Calculated properties

K2SiAs2 (Ibam) by Boltzmann equation in the hybrid HSE06 -> relative coherence contribution to the lattice thermal conductivity at 300 K (BTE, HSE06) 8.36 %, anisotropy factor κ_lat(max)/κ_lat(min) at T = 300 K from the BTE with the HSE06 hybrid functional 3.26, HSE06 Boltzmann-transport lattice thermal conductivity κl along the poorest-conducting direction at 300 K 0.77 W/(m K), mean relative phonon linewidth at 300 K (BTE, HSE06) 3.09 %, κl,avg (HSE06, T = 300 K) 1.4 W/(m K)
3R-RhCuO2 by Boltzmann equation in the hybrid HSE06 -> relative coherence contribution to the lattice thermal conductivity at 300 K (BTE, HSE06) 0.07 %, ratio of the largest to the smallest principal lattice thermal conductivity at 300 K calculated with the HSE06 hybrid functional 1.14, HSE06 lattice thermal conductivity along the least conductive direction at 300 K 99.69 W/(m K), mode-averaged phonon linewidth normalized by frequency at 300 K with the HSE06 hybrid functional 0.3 %, mean phonon thermal conductivity at 300 K from Boltzmann transport with the HSE06 hybrid functional 109.32 W/(m K)
SnZn2GeP4 (I-4, No. 82) by Boltzmann equation in the hybrid HSE06 -> relative coherence contribution to the lattice thermal conductivity at 300 K (BTE, HSE06) 0.00 %, anisotropy factor κ_lat(max)/κ_lat(min) at T = 300 K from the BTE with the HSE06 hybrid functional 1.00, HSE06 Boltzmann-transport lattice thermal conductivity κl along the poorest-conducting direction at 300 K 32.75 W/(m K), mean relative phonon linewidth at 300 K (BTE, HSE06) 0.60 %, κl,avg (HSE06, T = 300 K) 32.8 W/(m K)
cadmium zinc sulfide CdZn4S5 (P3m1, No. 156) by Boltzmann equation in the hybrid HSE06 -> relative coherence contribution to the lattice thermal conductivity at 300 K (BTE, HSE06) 1.30 %, anisotropy factor κ_lat(max)/κ_lat(min) at T = 300 K from the BTE with the HSE06 hybrid functional 1.71, HSE06 Boltzmann-transport lattice thermal conductivity κl along the poorest-conducting direction at 300 K 8.30 W/(m K), mean relative phonon linewidth at 300 K (BTE, HSE06) 1.86 %, κl,avg (HSE06, T = 300 K) 12.2 W/(m K)